Computed values

Calculations on Ba₂NiPoO₆ in Fm-3m with r2SCAN+U yield a calculated least direct gap of 0.06 eV. Calculations on Rb₂CuInCl₆ in Fm-3m with DFT (r2SCAN) yield a calculated least direct gap of 0.10 eV. With hybrid DFT (HSE06), we obtain for Li2MoO4 in I-4 a calculated least direct gap of 6.03 eV, a density of 3.05 g/cm³ and an energy above competing phases of 55 meV/atom. In experiments on Li2MoO4 (R-3), the density is 3.03 g/cm³ (single crystal). Calculations on Bi₃TeSe₂F₃ in Cm with hybrid DFT (HSE06) yield a calculated least direct gap of 2.07 eV. Calculations on KAgTe in I4₁/amd with DFT-PBE yield a calculated least direct gap of 2.11 eV. With hybrid DFT (HSE06), we obtain for HfZr₂O₆ in I4₁/amd a calculated least direct gap of 5.66 eV. Calculations on NaNiF₄ in P2₁/c with hybrid DFT (HSE06) yield a calculated least direct gap of 3.12 eV. Calculations on Sr₂MnO₃F in P4/nmm with DFT (r2SCAN) yield a calculated least direct gap of 1.09 eV.